DFT results

compound & symmetry & theory & remark & result \\
\hline
ZrBe$_2$ & P6/mmm & r2SCAN meta-GGA & not checked against measurements; the lattice has imaginary phonons at 295 K in one or more functionals & share of the Fermi surface area (open sheets) 85 %; share of the Fermi surface area (closed hole pockets) 15 % \\
YCo$_2$Si$_2$ & I4/mmm & r2SCAN meta-GGA & not checked against measurements & share of the Fermi surface area (open sheets) 65 %; share of the Fermi surface area (closed hole pockets) 32 %; share of the Fermi surface area (closed electron pockets) 3 % \\
L12 ScPd$_3$ & Pm$\bar{3}$m & r2SCAN meta-GGA & not checked against measurements & share of the Fermi surface area (open sheets) 78 %; share of the Fermi surface area (closed hole pockets) 21 % \\
AuAl & P2$_1$/m & r2SCAN meta-GGA & not checked against measurements & share of the Fermi surface area (open sheets) 100 % \\
Li$_2$PdAl & F$\bar{4}$3m & r2SCAN meta-GGA & not checked against measurements & share of the Fermi surface area (open sheets) 79 %; share of the Fermi surface area (closed hole pockets) 21 % \\
Ca$_2$MgPt$_2$ & Immm & r2SCAN meta-GGA & not checked against measurements & share of the Fermi surface area (open sheets) 99 %; share of the Fermi surface area (closed hole pockets) 1 % \\
Pd3In & Pm-3m & r2SCAN meta-GGA & not checked against measurements & share of the Fermi surface area (open sheets) 84 %; share of the Fermi surface area (closed hole pockets) 12 %; share of the Fermi surface area (closed electron pockets) 3 % \\
Li$_2$RhGa & F$\bar{4}$3m & r2SCAN meta-GGA & not checked against measurements & share of the Fermi surface area (open sheets) 52 %; share of the Fermi surface area (closed hole pockets) 37 %; share of the Fermi surface area (closed electron pockets) 11 % \\
LiPtGa$_2$ & Fm$\bar{3}$m & r2SCAN meta-GGA & not checked against measurements & share of the Fermi surface area (open sheets) 98 %; share of the Fermi surface area (closed hole pockets) 2 % \\
B2 rhodium aluminide & - & r2SCAN meta-GGA & not checked against measurements & share of the Fermi surface area (closed hole pockets) 45 %; share of the Fermi surface area (closed electron pockets) 55 % \\
CaF2-type cobalt disilicide & - & r2SCAN meta-GGA & not checked against measurements & share of the Fermi surface area (closed hole pockets) 100 % \\
C49 titanium disilicide & Cmcm & r2SCAN meta-GGA & not checked against measurements & share of the Fermi surface area (open sheets) 98 %; share of the Fermi surface area (closed electron pockets) 2 % \\
A15 Mo$_3$Ir & - & r2SCAN meta-GGA & not checked against measurements; the lattice has imaginary phonons at 295 K in one or more functionals & share of the Fermi surface area (open sheets) 71 %; share of the Fermi surface area (closed hole pockets) 10 %; share of the Fermi surface area (closed electron pockets) 16 % \\
YNi4B & P6/mmm & r2SCAN meta-GGA & not checked against measurements & share of the Fermi surface area (open sheets) 91 %; share of the Fermi surface area (closed hole pockets) 4 %; share of the Fermi surface area (closed electron pockets) 4 % \\
Pt2Al3 & P-3m1 & r2SCAN meta-GGA & not checked against measurements & share of the Fermi surface area (open sheets) 83 %; share of the Fermi surface area (closed hole pockets) 17 % \\
Al3Ni & Pnma & r2SCAN meta-GGA & not checked against measurements & share of the Fermi surface area (open sheets) 87 %; share of the Fermi surface area (closed electron pockets) 10 %; share of the Fermi surface area (closed hole pockets) 4 % \\